r²SCAN run on Hf2NbCu [No. 123] finished: atomic volume = 18 Å³ per atom
r2SCAN+rVV10 run on Cs3LaNp2Se6 [No. 12] finished: me* (DOS) = 0.71 mₑ, effective conduction band density of states (300 K) = 1.5e+19 cm^-3, energy separation to the next conduction band of the same spin = 0.35 eV, spin splitting between the conduction band edges = 0.25 eV, effective mass of holes = 1.3 mₑ, hole density-of-states effective mass = 1.5 mₑ
r²SCAN run on BaAuSnGe2 [No. 107] finished: absorption cross section per unit volume of a small sphere in water from 400 to 700 nm = 15 μm²/μm³, absorption cross section per unit volume of a small sphere in water from 700 to 1350 nm = 4.0 μm²/μm³
r2SCAN+rVV10 run on ScInSnF6 [P3m1] finished: ab-plane hole mass = 7.4 mₑ, hole eff. mass (c direction) = 4.6 mₑ
r2SCAN+rVV10 run on Sr4GaSb4 [P42/nmc] finished: reflectivity for light of wavelength 450 nm = 32 %, reflectivity for light of wavelength 550 nm = 32 %, reflectivity for light of wavelength 633 nm = 28 %, reflectivity for light of wavelength 650 nm = 28 %
r²SCAN run on BaPd3Si2 [C2/m] finished: density of states at the Fermi energy = 0.43 per eV per atom
r²SCAN run on Fe6Al2B [No. 225] finished: absorption cross section per unit volume of a small sphere in water from 400 to 700 nm = 17 μm²/μm³, absorption cross section per unit volume of a small sphere in water from 700 to 1350 nm = 6.1 μm²/μm³
r2SCAN+rVV10 run on RbBCl3 [No. 58] finished: electric field gradient (EFG) Vzz at rubidium nuclei = 1.47 ×10²¹ V/m², EFG asymmetry parameter η at the Rb site = 0.55, Rb NQCC (absolute value) = 4.75 MHz, highest Rb NQR frequency = 2.49 MHz, electric field gradient (EFG) Vzz at boron nuclei = -2.50 ×10²¹ V/m², EFG asymmetry parameter η at the B site = 0.00
r²SCAN run on Pd2Ag2Al [I4/mmm] (remark: metallic, and in good metals electrons carry most of the heat) finished: electronic heat conductivity λe at 300 K by the Wiedemann–Franz–Lorenz law = 190 W/mK, K/G = 2.85, longitudinal sound velocity = 4.50 km s⁻¹, transverse speed of sound = 2.20 km s⁻¹, average sound velocity = 2.47 km s⁻¹, Debye temperature = 295 K, minimum phonon thermal conductivity = 0.80 W/mK
r²SCAN run on MgPd5Au2 [No. 55] finished: average net Bader charge per Mg atom = 1.63 e, average net Bader charge per Pd atom = -0.16 e, average net Bader charge per Au atom = -0.41 e
r²SCAN run on Ag5In [No. 38] finished: density of states at the Fermi energy = 0.24 per eV per atom
HSE run on La3AgSiS7 [No. 173] finished: calculated minimum direct band gap = 2.93 eV, calculated band gap including spin-orbit coupling = 2.77 eV
r²SCAN run on MnCo4Zn2 [No. 65] finished: electric field gradient (EFG) Vzz at manganese nuclei = 0.37 ×10²¹ V/m², EFG asymmetry parameter η at the Mn site = 0.12, Mn NQCC (absolute value) = 2.98 MHz, highest Mn NQR frequency = 0.891 MHz, electric field gradient (EFG) Vzz at zinc nuclei = 1.78 ×10²¹ V/m², EFG asymmetry parameter η at the Zn site = 0.20
r2SCAN+rVV10 run on SrPdSb [No. 187] finished: ε1 at 633 nm = 5.2, optical dielectric constant (imaginary part, 633 nm) = 7.4
r²SCAN run on PdRhF6 [No. 14] finished: hole effective mass perpendicular to the ab plane = 3.6 mₑ, hole effective mass along the b axis = 7.1 mₑ, effective mass of holes in the a direction = 9.1 mₑ
r²SCAN run on Mg2ScO2(PO4) [No. 15] finished: energy above the convex hull = 81 meV atom⁻¹, energy of cohesion = 5.82 eV atom⁻¹, ρ_calc = 3.20 g/cm^3
r2SCAN+rVV10 run on C5H10N2O2 [P21/c] finished: number of 2p electrons per nitrogen atom in filled states = 4.1, occupied N 2p band centre relative to the VBM = -4.99 eV
r²SCAN run on Sr2Ni3PtSn4 [No. 115] finished: average net Bader charge per Sr atom = 1.39 e, average net Bader charge per Ni atom = -0.54 e, average net Bader charge per Pt atom = -1.22 e, average net Bader charge per Sn atom = 0.01 e
r²SCAN run on LaPt2GaAl [P4/nmm] finished: plasma energy = 4.59 eV, root mean square (RMS) electron velocity on the Fermi surface = 5.01 ×10⁵ m/s, resistivity–mean free path product (ρλ) = 12.4 ×10⁻¹⁶ Ω m², minimum plasma frequency = 2.44 eV, plasma frequency along the direction where it is highest = 5.35 eV, resistivity–mean free path product along the best axis = 9.16 ×10⁻¹⁶ Ω m²
r²SCAN run on Pb2PaVO6 [No. 14] finished: me* = 3.60 mₑ
r²SCAN run on Mg30ZnAlO32 [No. 123] finished: density of states at the Fermi energy = 0.067 per eV per atom
r²SCAN run on La4Ge3 [I-43d] finished: Ge NQCC (absolute value) = 21.3 MHz, highest Ge NQR frequency = 3.55 MHz
r2SCAN shifted to the HSE06 gap run on Rb2SrSnO4 [No. 82] finished: ordinary refractive index at 589 nm = 1.72, real part of the refractive index for E ∥ c at 589 nm = 1.70
HSE run on K2LiCoF6 [No. 71] finished: calculated VBM–CBM gap = 4.0 eV